First-principles data

At the GGA-PBE level, a (110) film of ScInN2 (about 9 Å thick ({100} on the underlying cubic axes), with Al for the outermost Sc) shows a CBM depth below vacuum of 4.10 eV.
According to PBE+U, chlorine-site selenium (Se$_{Cl}$) in a sheet of chromium(III) oxide chloride (CrOCl) (x_Se = 25%) (remark: doubtful) has a CBM depth below vacuum of 5.56 eV.